[hybrid DFT (HSE06)] Mg3Bi2 (R-3c): calculated band gap with spin-orbit coupling = 0.00 eV [experiment: Mg3Bi2 (amorphous): optical gap 0.26 eV (film, 85 K, as deposited, unannealed, optical absorption)]
[DFT (r2SCAN)] La3Pt4In2Ge2 (P-3m1): states at the Fermi level per eV per atom of its element (Ge 4p) = 0.49
[DFT (r2SCAN)] TiCoIrGa (F-43m): absorption of a small sphere in water (400 to 700 nm) = 6.5 μm²/μm³, absorption of a small sphere in water (700 to 1350 nm) = 4.4 μm²/μm³
[r2SCAN+U] AcMoO3 (Imma): mean Bader charge (Ac) = 2.26 e, mean Bader charge (Mo) = 1.92 e, mean Bader charge (O) = -1.39 e
[DFT (r2SCAN)] K2LiPt2O6 (C2/m): plasma frequency = 1.10 eV, rms Fermi velocity = 1.16 ×10⁵ m/s, resistivity times mean free path = 51.1 ×10⁻¹⁶ Ω m², lowest plasma frequency = 0.29 eV, highest plasma frequency = 1.48 eV, resistivity times mean free path along best axis = 28.5 ×10⁻¹⁶ Ω m²
[DFT (r2SCAN)] Bi4V2O11 (P21/c): bulk over shear modulus = 1.36, longitudinal sound speed = 3.61 km/s, transverse sound speed = 2.20 km/s, mean sound speed = 2.43 km/s, Debye temperature = 297 K, minimum lattice thermal conductivity = 0.75 W/(m K)
[DFT (r2SCAN)] Nd2Fe15Al2 (R-3m): states at the Fermi level = 0.79 per eV per atom
[r2SCAN+rVV10 shifted to the HSE06 gap] Ba3GaSe4Cl (Pnma): refractive index at 589 nm (along a) = 2.34, refractive index at 589 nm (along b) = 2.38, refractive index at 589 nm (along c) = 2.32
[r2SCAN+rVV10] cubic CsCaCl3: electrons per atom (filled shells, Cs 5p) = 6.0, band centre from the valence band top (filled shells, Cs 5p) = -5.86 eV, electrons per atom (filled shells, Cl 3p) = 5.8, band centre from the valence band top (filled shells, Cl 3p) = -0.97 eV
[DFT (r2SCAN)] Cr3Si-type Ti3Hg: permittivity at 633 nm (ε1) = -8.6, permittivity at 633 nm (ε2) = 21
[hybrid DFT (HSE06)] Cr2(NH3)6(NH2)3I3 (P63/mmc): calculated band gap = 4.78 eV
[DFT (r2SCAN)] La3Pd4As4 (Immm): absorption of a small sphere in water (400 to 700 nm) = 14 μm²/μm³, absorption of a small sphere in water (700 to 1350 nm) = 6.3 μm²/μm³
[hybrid DFT (HSE06)] AmReH9 (P63/mmc): calculated band gap = 1.32 eV
[DFT (r2SCAN)] Sc2Co5SnB2 (P4/mbm): electrons per atom (filled shells, Sc 3d) = 1.9, band centre from the Fermi level (filled shells, Sc 3d) = -2.51 eV, electrons per atom (filled shells, Co 3d) = 7.9, band centre from the Fermi level (filled shells, Co 3d) = -2.10 eV, electrons per atom (filled shells, Sn 5s) = 1.3, band centre from the Fermi level (filled shells, Sn 5s) = -8.67 eV
[DFT (r2SCAN)] Ba2Zn2Sn3 (Cmcm): plasma frequency = 2.24 eV, rms Fermi velocity = 4.06 ×10⁵ m/s, resistivity times mean free path = 45.4 ×10⁻¹⁶ Ω m², lowest plasma frequency = 1.72 eV, highest plasma frequency = 2.84 eV, resistivity times mean free path along best axis = 31.5 ×10⁻¹⁶ Ω m²
[DFT (r2SCAN)] pyrochlore PbSnO3: mean Bader charge (Pb) = 1.29 e, mean Bader charge (Sn) = 2.58 e, mean Bader charge (O) = -1.29 e